When α-Ga2O3 (R-3c) with Ti at 6.25% of the Ga positions and a dopant density of 2.6 × 10²¹ /cm³ (periodic array of neutral dopants, undoped r2SCAN lattice, site symmetry 1, no SOC) is calculated with HSE06 on r²SCAN geometries (remark: not checked against measurements; another form is close in energy, and other methods may prefer it), the Ti character at the bottom of the conduction band is 0.7 % and the conduction band edge spin splitting (minority minus majority) is 0.011 eV.
When a Zn atom (bonded to 4 O; 3.46 Å from the defect) at an O vacancy (charge 0; the missing O was bonded to 3 Ga; nearest metals Ga at 1.5 Å, Ga at 1.6 Å, Ga at 2.6 Å, Ga at 3.5 Å and Zn at 3.5 Å) in amorphous 1:4:1 indium-gallium-zinc oxide is calculated with HSE06 on r²SCAN geometries (remark: such values missed their lab check; a learned potential made the glass), the ⁶⁷Zn NMR quadrupolar coupling parameter C_Q is 38.4 MHz.